DFT results

At the optB88-vdW//rev-vdW-DF2 level, AlBrCl3 on Al/Sc-terminated Al3Sc(111) (remark: the same calculation in rev-vdW-DF2 missed its lab check) shows a formation energy (reference phases: Al(s), HBr(g), HCl(g), H2(g)) of -6.44 eV.

According to transition-state theory on rev-vdW-DF2//r²SCAN+rVV10, the reaction [C2H3O2]* + Mo(C6H6)2 → [C2H3O2]Mo(C6H6)* + C6H6 at a full inhibitor layer of acetic acid (bound by AcOH + NH2* → C2H3O2* + NH3; 4.3 per nm²) on amorphous Si3N4, surface groups: 4.3 NH2/nm² + 4.3 NH/nm² (1.16 nm² surface unit cell, gas-phase pressure of 10 Pa) (remark: not checked against measurements; from a constrained structure, not a true saddle; its edge-sharing tetrahedra may be unusually reactive; one patch of a glass that a learned potential made; the slab has a lower form; the true top may be higher; with estimated vibrations) has a log10 k_fwd (k_fwd in s⁻¹, adsorbed reactant) at 250 °C of 5.0.

At the r²SCAN-D4//ωB97X-D3(BJ) level, the gas-phase dissociative electron attachment e⁻ + CrO2HEt → CrO2Et + H⁻ (remark: not checked against measurements; the double hybrid and the other functionals disagree) shows a thermochemical onset at 0 K of 1.65 eV.

According to r²SCAN, the point defect Ca_i in Al2Ca (Fd-3m, no. 227) (remark: not checked against measurements; its lowest form is Ca on Al's site plus Al interstitial; a lower path may exist) has a migration activation volume of -16.3 Å³, a Vineyard prefactor of 15 THz and a magnitude of the imaginary frequency at the saddle point of 1.0 THz.

According to rev-vdW-DF2 on r²SCAN+rVV10 geometries, single K atom on freestanding 1H-MoTe2 monolayer with one Te vacancy in the top Te layer (remark: the same calculation in r2SCAN+rVV10 missed its lab check) has an adsorption energy at the most stable site, relative to the isolated atom (positive = bound) of 2.23 eV, a transition-state energy for penetration relative to the free atom of 3.22 eV, a most favourable site energy, adatom on the perfect sheet taken as zero of -1.03 eV and an energy at the through-sheet saddle point with respect to an adatom on the defect-free sheet of 4.43 eV.

According to harmonic transition-state theory on r²SCAN+rVV10//rev-vdW-DF2, the reaction Ta(NH2)Cl* + H* → Ta(NH2)* + HCl* on N-terminated ε-TaN(10-11) (remark: the same calculation in rev-vdW-DF2 missed its lab check on barriers; freeing the products takes more than this barrier; only an estimate, as no saddle converged; a reactant or product has no intact minimum) has a lg(k_f/s⁻¹) at 200 °C, site-normalised, unit coverages of -21.0, a lg(k_f/s⁻¹) at 300 °C, site-normalised, unit coverages of -15.0 and a lg(k_f/s⁻¹) at 400 °C, site-normalised, unit coverages of -10.8.

At the r²SCAN+rVV10 level, one H2 molecule in amorphous SiO_x (x = 1.5) in a supercell of composition Si44O66 (at the bottleneck of one simulation cell, within a ring of 6 Si and 6 O, centered 2.23 Å from the nearest atom of the unperturbed glass, shortest contact H···O 2.46 Å) (remark: not checked against measurements; the glass is a bond-switching model) shows an overall permeation barrier along the optimal minimum-energy path (MEP) through the glass, referenced to the isolated gas species of 0.29 eV, an overall diffusion barrier along the optimal minimum-energy path (MEP) through the glass, referenced to the lowest-energy site of 0.44 eV and a ZPVE contribution to the permeation energy barrier of 0.11 eV.

According to r²SCAN+rVV10, the reaction O-H* + AlMe2(OiPr) → O-AlMe(OiPr)* + CH4 (AlMe2(OiPr) = isopropoxodimethylaluminium) at a full inhibitor layer of bis(dimethylamino)dimethylsilane (bound by SiMe2(NMe2)2 + H* → SiC4H12N* + C2H7N; 1.8 per nm²), less one molecule per cell, on a-Al2O3 slab with 7.2 surface OH per nm² (supercell area of 1.11 nm²) (remark: one patch of a glass that a learned potential made; the slab has a lower form) has a transition-state Bader charge of the reacting Al atom of 2.48 e and a transition-state Bader charge of the reacting C atom of -0.68 e.

According to scalar-relativistic CCSD(T), a neutral Zn atom interacting with a neutral Ag atom in vacuum (lowest state found, referenced to the free atoms) (remark: not checked against measurements) has an interatomic potential energy U(r) at r = 1.5 Å of 15.98 eV, an interatomic potential energy U(r) at r = 1.6 Å of 9.941 eV, an interatomic potential energy U(r) at r = 1.8 Å of 3.586 eV, an interatomic potential energy U(r) at r = 2 Å of 0.997 eV, an interatomic potential energy U(r) at r = 2.2 Å of 0.000 eV and an interatomic potential energy U(r) at r = 2.4 Å of -0.320 eV.

At the transition-state theory on HSE06-D3(BJ)//r²SCAN+rVV10 level, the reaction O-H* + Mo(C6H6)2 → O-Mo(C6H6)(C6H6·H)* on methylated a-SiO2 (SiOCH model) with 2.8 Si-CH3 and 1.4 OH per nm² (1.45 nm² surface unit cell, gas-phase pressure of 10 Pa) (remark: r2SCAN+rVV10 missed its lab check on sticking probabilities; a lower path may exist; a structure isn't fully relaxed; one patch of a glass that a learned potential made; the product can fall back, so it assumes a further step that takes 1 s; the slab may have a lower form) shows a log10 of net reaction events per site per second at 150 °C, disregarding competing reactions of -10.4, a log10 of net reaction events per site per second at 250 °C, disregarding competing reactions of -11.0, a log10 of net reaction events per site per second at 350 °C, disregarding competing reactions of -11.4 and a log10 of net reaction events per site per second at 450 °C, disregarding competing reactions of -11.7.

At the r²SCAN level, the 9 O atoms (those within 4 Å of the defect) at an O vacancy (charge 0; the missing O was bonded to 1 In, 1 Ga and 1 Zn; nearest metals In at 1.6 Å, Ga at 1.7 Å, Zn at 1.8 Å, In at 3.7 Å and Zn at 4.0 Å) in underdense amorphous InGaZnO4 of density 4.75 g/cm³ (remark: not checked against measurements; a learned potential made the glass) shows an average initial-state O 1s core-level binding energy shift relative to the same atoms in the defect-free structure of 0.00 eV.

At the r²SCAN+rVV10 level, the reaction O-[C3H9Si]* + Zr(NMe2)4 → O-Zr(NMe2)3* + [C3H9Si]NMe2 (Zr(NMe2)4 = tetrakis(dimethylamido)zirconium) at a full inhibitor layer of (dimethylamino)trimethylsilane (bound by SiMe3(NMe2) + H* → SiC3H9* + C2H7N; 3.0 per nm²), less one molecule per cell, on hydroxylated m-ZrO2(-111) with 4.5 bridging OH/nm² (supercell area of 1.33 nm²) (remark: not checked against measurements; the top may be a constrained point on the way into the layer) shows a saddle-point energy relative to the isolated reactants of 0.28 eV.